Simulation summary

1. eta-manganese(II) nitride [I4/mmm, no. 139], vanadium-on-Mn substitution (5-fold site), 16.7% V: PBEsol (remark: not the ground state) electronic DOS in a window of about ±0.4 eV centered on the Fermi energy 0.811 states/eV per atom, spin polarization near the Fermi level -11.55 %, total spin magnetic moment of the cell 11.55 Bohr magnetons, largest on-site spin moment 2.347 Bohr magnetons
2. ordered ZrIrSi<sub>0.5</sub>Ge<sub>0.5</sub> [Pmn2<sub>1</sub>, no. 31]: mBEEF electronic DOS in a window of about ±0.4 eV centered on the Fermi energy 0.513 states/eV per atom, ΔE<sub>mix</sub> vs. Pnma ZrIrGe and Pnma ZrIrSi 0.983 meV atom⁻¹